When CTe<sub>2</sub> [No. 60] (at a pressure of 0.5 GPa) is calculated with MS1 (remark: doubtful), the mean electron effective mass is 0.59 m_e.
When HfS2 [P63/mmc] is calculated with DFT-LDA, the density of states within about 0.2 eV of the Fermi level is 0.203 states/eV per atom.
When Co<sub>5</sub>Al<sub>6</sub> [No. 71] (uniaxial strain ε = +1.6% along [100]) is calculated with HSE, the density of states within about 0.4 eV of the Fermi level is 0.254 states/eV per atom, the energy relative to the unstrained cell is 3.140 meV/atom and the uniaxial stress, positive in tension is 5.146 GPa.
We ran r2SCAN+D3(BJ) on AlOBr [No. 59] and found that its volume is 16.3 Å³/atom.